Calculated properties

| formula | case | theory | remark | CBM depth below vacuum [eV] |
|---|---|---|---|---|
| MoSeTe | isolated sheet | GGA-PBEsol | doubtful | 4.15 |